Calculated properties

formula, case, theory, remark, energy required to break the bond at T = 0 K [eV]
the gas-phase dissociation GaMe2(OSiH3) → GaMe2 + SiH3O, -, r2SCAN-D4//ωB97X-D3(BJ), not checked against measurements, 4.71
the gas-phase dissociation SnFI2 → SnFI + I, -, B2GP-PLYP-D3(BJ)//ωB97X-D3(BJ), not checked against measurements, 0.83
gas-phase dissociation InH(NMe2) → InH + NMe2, -, PBE0-D3(BJ)//ωB97X-D3(BJ), not checked against measurements, 1.05
gas-phase dissociation MoCl(PMe3)2 → MoCl(PMe3) + PMe3, -, r2SCAN-D4//ωB97X-D3(BJ), not checked against measurements, 0.93
gas-phase dissociation In(vinyl) → In + C2H3, -, B2GP-PLYP-D3(BJ)//ωB97X-D3(BJ), not checked against measurements, 2.62
the gas-phase dissociation SiH2(OSiMe3) → SiH(OSiMe3) + H, -, CCSD(T)//ωB97X-D3(BJ), not checked against measurements, 2.41
gas-phase dissociation B(tBu)Cl2 → B(tBu)Cl + Cl, -, CCSD(T)//ωB97X-D3(BJ), not checked against measurements, 5.19
removal of one oxygen atom from an isolated ReO2(NH2) molecule to leave ReO(NH2), -, r2SCAN-D4//ωB97X-D3(BJ), not checked against measurements, 7.47
removal of one oxygen atom from an isolated PdOF molecule to leave PdF, -, PBE0-D3(BJ)//ωB97X-D3(BJ), not checked against measurements, 2.85
gas-phase dissociation Mo(EtCp)H2 → Mo(EtCp)H + H, -, r2SCAN-D4//ωB97X-D3(BJ), not checked against measurements; a ground state's spin is unsure, 2.85
gas-phase dissociation ZnMe(vinyl) → Zn(vinyl) + CH3, -, ωB97M-V//ωB97X-D3(BJ), not checked against measurements, 3.22
the gas-phase dissociation Sn(hmds) → Sn + hmds, hmds: bis(trimethylsilyl)amido, PBE0-D3(BJ)//ωB97X-D3(BJ), not checked against measurements; an atom's spin-orbit lowering may be too small, 3.18